| formula | system | theory | minimum Nb–O interatomic distance in charge state +1 [angstrom] | displacement of Nb from the lattice site in charge state +1 [angstrom] | minimum Nb–O interatomic distance in charge state 0 [angstrom] | displacement of Nb from the lattice site in charge state 0 [angstrom] | minimum Nb–O interatomic distance in charge state -1 [angstrom] | displacement of Nb from the lattice site in charge state -1 [angstrom] |
|---|---|---|---|---|---|---|---|---|
| ferroelectric lithium tantalate | substitutional Nb on the Li site | HSE | 2.08 | 0.38 | 2.18 | 0.38 | 2.17 | 0.41 |